Formula & Space group & Functional & Result \\
\hline
gamma-Sr2GeSe4 & - & r²SCAN+rVV10 & average net Bader charge per Sr atom 1.53 e; average net Bader charge per Ge atom 1.01 e; average net Bader charge per Se atom -1.02 e \\
orthorhombic CaYNi2Si4 & Amm2 & r2SCAN meta-GGA & average net Bader charge per Ca atom 1.36 e; average net Bader charge per Y atom 1.70 e; average net Bader charge per Ni atom -0.93 e; average net Bader charge per Si atom -0.30 e \\